Computed values

SrMgIn2Al (space group I-4m2) by r²SCAN → worst-axis resistivity scaling figure of merit ρ_0 × λ 57.1 ×10⁻¹⁶ Ω m²
Li2CeSnS4 (space group P2/m, no. 10) by r²SCAN → worst-axis resistivity scaling figure of merit ρ_0 × λ 50.7 ×10⁻¹⁶ Ω m², current spin polarisation P -31 %
BaMg2Zn4Al (space group R-3m, no. 166) by r²SCAN → worst-axis resistivity scaling figure of merit ρ_0 × λ 48.3 ×10⁻¹⁶ Ω m²
Sr2MgGa4Ge3 (space group P-4m2, no. 115) by r²SCAN → worst-axis resistivity scaling figure of merit ρ_0 × λ 23.6 ×10⁻¹⁶ Ω m²
Sr5Au3 (space group I4/mcm, no. 140) by r²SCAN → worst-axis resistivity scaling figure of merit ρ_0 × λ 42.1 ×10⁻¹⁶ Ω m²
TaFeRu2 (space group P4/mmm, no. 123) by r²SCAN → worst-axis resistivity scaling figure of merit ρ_0 × λ 51.4 ×10⁻¹⁶ Ω m²
PdCu3Au4 (space group P4/mmm, no. 123) by r²SCAN → worst-axis resistivity scaling figure of merit ρ_0 × λ 10.9 ×10⁻¹⁶ Ω m²
Sc5Ge2As (space group I4/mcm, no. 140) by r²SCAN → worst-axis resistivity scaling figure of merit ρ_0 × λ 29.1 ×10⁻¹⁶ Ω m², current spin polarisation P 20 %
NbRhPt4 (space group Cmmm, no. 65) by r²SCAN → worst-axis resistivity scaling figure of merit ρ_0 × λ 15.8 ×10⁻¹⁶ Ω m², current spin polarisation P -3 %
Ni15RhAl4 (space group P4/mmm) by r²SCAN → worst-axis resistivity scaling figure of merit ρ_0 × λ 20.2 ×10⁻¹⁶ Ω m², current spin polarisation P 17 %
HfTiNb6 (space group Cmmm) by r²SCAN → worst-axis resistivity scaling figure of merit ρ_0 × λ 7.41 ×10⁻¹⁶ Ω m², current spin polarisation P 3 %
Ba2PdCu (space group P21/m, no. 11) by r²SCAN → worst-axis resistivity scaling figure of merit ρ_0 × λ 27.0 ×10⁻¹⁶ Ω m²
Pt6CuAl5 (space group Immm, no. 71) by r²SCAN → worst-axis resistivity scaling figure of merit ρ_0 × λ 18.0 ×10⁻¹⁶ Ω m²
HfTaB2 (space group Amm2, no. 38) by r²SCAN → worst-axis resistivity scaling figure of merit ρ_0 × λ 21.8 ×10⁻¹⁶ Ω m²
Ta2Nb5Sn (space group I4/mmm, no. 139) by r²SCAN → worst-axis resistivity scaling figure of merit ρ_0 × λ 12.8 ×10⁻¹⁶ Ω m²
Mn2PdTe6 (space group P-31m) by r2SCAN+rVV10 → worst-axis resistivity scaling figure of merit ρ_0 × λ 22.7 ×10⁻¹⁶ Ω m², current spin polarisation P 62 %
PdAsSe (space group P21/c, no. 14) by r²SCAN → worst-axis resistivity scaling figure of merit ρ_0 × λ 26.4 ×10⁻¹⁶ Ω m²
La2ScIn (space group P4/mmm, no. 123) by r²SCAN → worst-axis resistivity scaling figure of merit ρ_0 × λ 21.5 ×10⁻¹⁶ Ω m²
RhCu8 (space group I4/mmm) by r²SCAN → worst-axis resistivity scaling figure of merit ρ_0 × λ 9.66 ×10⁻¹⁶ Ω m²
MgZr2Rh2 (space group P4/mbm, no. 127) by r²SCAN → worst-axis resistivity scaling figure of merit ρ_0 × λ 19.9 ×10⁻¹⁶ Ω m²
AgSn (space group P21/m, no. 11) by r²SCAN → worst-axis resistivity scaling figure of merit ρ_0 × λ 12.5 ×10⁻¹⁶ Ω m²
Mg3AgZn8 (space group R3m, no. 160) by r²SCAN → worst-axis resistivity scaling figure of merit ρ_0 × λ 14.6 ×10⁻¹⁶ Ω m²
PuAuBi2 (space group P4/nmm, no. 129) by r2SCAN+rVV10 → worst-axis resistivity scaling figure of merit ρ_0 × λ 64.6 ×10⁻¹⁶ Ω m²
BaInSi (space group Imma, no. 74) by r²SCAN → worst-axis resistivity scaling figure of merit ρ_0 × λ 46.1 ×10⁻¹⁶ Ω m²
SrCu4Ag8 (space group I4/mmm) by r²SCAN → worst-axis resistivity scaling figure of merit ρ_0 × λ 13.7 ×10⁻¹⁶ Ω m²
LaScRu (space group P4/nmm) by r²SCAN → worst-axis resistivity scaling figure of merit ρ_0 × λ 26.7 ×10⁻¹⁶ Ω m²
MgGa3Al (space group Cmce, no. 64) by r²SCAN → worst-axis resistivity scaling figure of merit ρ_0 × λ 15.3 ×10⁻¹⁶ Ω m²
RhPt5Zn4 (space group P4/mmm) by r²SCAN → worst-axis resistivity scaling figure of merit ρ_0 × λ 17.9 ×10⁻¹⁶ Ω m², current spin polarisation P 25 %
BaNi2Cu3 (space group Cmcm, no. 63) by r²SCAN → worst-axis resistivity scaling figure of merit ρ_0 × λ 35.0 ×10⁻¹⁶ Ω m²
HfTiRh4Zn2 (space group P4/mmm, no. 123) by r²SCAN → worst-axis resistivity scaling figure of merit ρ_0 × λ 46.5 ×10⁻¹⁶ Ω m²
Ni3S2 (trinickel disulphide) (space group P-421m, no. 113) by r²SCAN → worst-axis resistivity scaling figure of merit ρ_0 × λ 27.8 ×10⁻¹⁶ Ω m², current spin polarisation P 7 %
YTiRh2 (space group P4/mmm, no. 123) by r²SCAN → worst-axis resistivity scaling figure of merit ρ_0 × λ 14.5 ×10⁻¹⁶ Ω m²